Calculated properties

4H-carborundum, migration of the gallium interstitial, 1+ charge state | HSE06 | migration barrier (within the (0 0 1) plane): 1.79 eV
bismuth orthophosphate (BiPO4) [P21/m], (010) face, O-terminated, with BiPO2 beneath | r2SCAN | filled surface states above valence top: 0.28 eV | tensile surface stress averaged over directions: 1.1 N/m